{"compound": "Ta", "space_group": "Im-3m", "method": "AM05", "remark": "doubtful: it includes the strain energy of another functional's geometry", "ΔE relative to Pm-3n [meV/atom]": -39.59}
{"compound": "W", "space_group": "P63/mmc", "method": "PET-OMat-S (machine-learned potential)", "ΔE relative to Pm-3n [meV/atom]": 391.4}